Simulation summary

reaction TiCpCl3* + SiH3* → TiCpCl2* + SiH3Cl* on Si/Ti-terminated Ti5Si3(0001) / rev-vdW-DF2 (remark: the program warned about an electronic state) / r(Ti···Cl) of the scissile bond in the transition structure: 2.58 Å / d(Cl–Si) at the transition state for the incipient bond: 2.54 Å / abs(ν_imag) at the TS, rigid slab: 128 cm⁻¹ / net Bader charge of the adsorbate at the transition state: -0.87 e / ZPVE correction to the forward barrier height: -0.02 eV
reaction TiCpCl3* → TiCpCl2* + Cl* on Al-terminated Al3Ti(110) precovered with 17.1 H per nm², surface cell area 1.4 nm² / rev-vdW-DF2 (remark: the layer rearranges into a higher form than its reference, and a lower one may exist; the search may have missed a lower arrangement of the layer) / r(Ti···Cl) of the scissile bond in the transition structure: 3.53 Å / abs(ν_imag) at the TS, rigid slab: 47 cm⁻¹ / net Bader charge of the adsorbate at the transition state: -1.16 e / ZPVE correction to the forward barrier height: -0.01 eV